Simulation summary

MEAM (force field) predicts that Li (Im-3m) (-0.8% biaxial strain in the (001) plane) has an E_strained − E_unstrained of 0.521 meV per atom and a mean biaxial stress (tension positive) of -0.181 GPa.
SevenNet-0 (machine-learned potential) predicts that rocksalt SrTe (Fm-3m) (under biaxial strain of +2.4% in the (110) plane, other dimensions fixed) has an E_strained − E_unstrained of 8.176 meV per atom and a mean biaxial stress (tension positive) of 1.365 GPa.